* orthorhombic NiGe (space group Pnma), (010) surface, 6.9 Å film: r2SCAN meta-GGA calculated band gap E$_{g}$ 0.00 eV
* cubic InLi(110) slab (space group Pm$\bar{3}$m), d$_{slab}$ = 14.2 Å: r2SCAN meta-GGA mean nearest-neighbour (NN) spacing 2.968 angstrom, slab thickness d between the centres of the outermost atoms 13.14 angstrom, minimum nearest-neighbour distance 2.963 angstrom
* tetragonal ordered Sc$_{0.75}$In$_{0.25}$N (space group I4/mmm), Hg$_{In}$, 1 out of 4: DFT-LDA (remark: doubtful) cell spin magnetic moment 0.182 μ_B, maximum local spin moment 0.046 μ_B
* hexagonal SiC(11$\bar{2}$0) slab (space group P6$_{3}$/mmc), d$_{slab}$ = 7.1 Å: revPBE DOS within ~0.4 eV of E$_{F}$ 0.206 states/eV per atom